Computed values

When Ba$_2$PbSrO$_4$ (Cmmm) is calculated with r²SCAN, the CBM effective mass is 0.59 mₑ.
When neutral v_P (site 1 of 2) in Na1 P2 S6 Y1 (P-1) (40 atoms/cell) is calculated with HSE06, the theoretical widest band gap in the vicinity of the Fermi level is 1.343 eV, the theoretical HOMO-LUMO gap is 1.343 eV, the total spin moment m$_s$ of the cell is 1 μ_B and the highest spin moment of any atom is 0.226 μ_B.
When Cd substituting for Al (next to 5 Al, 4 Co and 1 Sc) in ScCo4Al8 (Immm) (1 in 16) is calculated with PBEsol (remark: doubtful: it relaxed to a cell whose proportions differ from the given one's by over 8%), the substitutional energy is 1.16 eV.
When a neutral Br vacancy in Cs2ZrCl4Br2 (C2/m) (36-atom cell, from the pure elements) is calculated with vdW-DF-C09 (remark: doubtful: it includes the strain energy of another functional's geometry), the E$_f$ is 4.02 eV.
We ran SOGGA on Fe5B2 (Cmmm) and found that its DOS within ~0.2 eV of E$_F$ is 0.614 states/eV per atom, its electron spin polarization in an energy window around E$_F$ is -13.09 % and its highest spin moment of any atom is 2.487 μ_B.
When the (100) facet of Li$_4$OBr$_2$ (I4/mmm) (t$_{film}$ = 7.8 Å) is calculated with PBEsol, the VBM depth below vacuum is 5.74 eV.
When a neutral In interstitial in NiIn2SnO6 (R3) (40-atom cell) is calculated with PBEsol (remark: doubtful: the moment doesn't fit the electron count, so bands are partly filled on this k-mesh), the total spin moment m$_s$ of the cell is 6.17 μ_B and the highest spin moment of any atom is 1.448 μ_B.
When neutral antisite phosphorus on the arsenic sublattice in Zr$_2$NiAsP (P6$_3$/mmc) (30-site supercell, all Δμ = 0 relative to the elemental phases) is calculated with r²SCAN, the E$_f$ is -0.58 eV.
We ran r²SCAN+SOC on Mg substituting for Ag (site 5 of 5) in Ag4Cu (P4/mmm) (6.25% Mg) (remark: doubtful: differences from other cells or methods may come from unequal k-meshes, smearings or other settings) and found that its DOS within ~0.4 eV of E$_F$ is 0.265 states/eV per atom.
When the (110) facet of Ag$_4$CuIn (P4/mmm) (t$_{film}$ = 6.3 Å) is calculated with r²SCAN, the surface energy per unit area is 0.94 J m⁻².
When ruthenium substituting for iron in Ta$_3$FeS$_6$ (P6$_3$22) (1/4 substitution) is calculated with PBEsol+DMFT, the largest paramagnetic-state d-shell local moment at long times is 0.515 μ_B and the largest equal-time local magnetic moment of any d shell is 1.575 μ_B.
When the (010) facet of TiSnS$_4$ (P2$_1$/c) (t$_{film}$ = 9.2 Å) is calculated with r²SCAN, the mean nearest-neighbour (NN) spacing is 2.334 angstrom, the distance between the top and bottom atomic planes of the slab is 9.248 angstrom and the smallest interatomic separation is 2.054 angstrom.
When MoVW2Se8 (P2) is calculated with r²SCAN+rVV10, the DOS within ~0.4 eV of E$_F$ is 0.354 states/eV per atom.
When antimony substituting for silicon in Sc$_5$Si$_2$Bi (Fmmm) (1/8 substitution) is calculated with mBEEF (remark: doubtful: it includes the strain energy of another functional's geometry), the substitutional energy is -0.18 eV.
When a neutral magnesium vacancy defect in MgZr$_2$N (R3m) (cell size N$_{atoms}$ = 28) is calculated with PBEsol, the DOS within ~0.4 eV of E$_F$ is 0.712 states/eV per atom.
When ordered In$_{0.25}$Ga$_{0.75}$Te$_{0.25}$Se$_{0.75}$ (Cm) is calculated with PBEsol+D3(BJ) (remark: doubtful: it includes the strain energy of another functional's geometry), the ΔE$_f$ is -0.38 eV/atom.
We ran LDA on the (11-20) facet of KBiSeTe (R3m) (t$_{film}$ = 6.6 Å) and found that its electron affinity is 3.67 eV.
We ran PBEsol on the (110) facet of ScPt$_2$Si (Cmcm) (t$_{film}$ = 3.4 Å) (remark: doubtful) and found that its DOS within ~0.2 eV of E$_F$ is 0.443 states/eV per atom.
When Ra$_2$CaSeO$_6$ (Fm-3m) is calculated with PBEsol, the incompressibility is 117 GPa.
When the (001) facet of TiCoAl (Cmcm) (t$_{film}$ = 4.0 Å) is calculated with PBEsol, the work function Φ is 4.18 eV.
When a neutral nitrogen interstitial in Ba$_2$AuIn$_3$Al$_4$ (P-4m2) (cell size N$_{atoms}$ = 30) is calculated with r²SCAN, the DOS within ~0.4 eV of E$_F$ is 0.332 states/eV per atom.
When Zr$_4$Pd$_2$Bi$_5$Sb (Fmm2) is calculated with r²SCAN, the ΔE$_f$ is -0.43 eV/atom.
We ran r²SCAN on the (010) facet of HfTiNiSi$_3$ (Amm2) (t$_{film}$ = 3.7 Å) and found that its work function Φ is 4.13 eV.
We ran r²SCAN on a neutral Zn vacancy in ZnBiInS4 (Imma) (28-atom cell) (remark: doubtful: the moment doesn't fit the electron count, so bands are partly filled on this k-mesh) and found that its total spin moment m$_s$ of the cell is 1.043 μ_B and its highest spin moment of any atom is 0.074 μ_B.